DFT results

At the WC level, a Br atom occupying a B lattice site (next to 2 C) in B$_{13}$C$_2$ (R$\bar{3}$m, rhombohedral) (on 1 of 26 sublattice sites) shows a density of states within about 0.4 eV of the Fermi level of 0.187 states/eV per atom.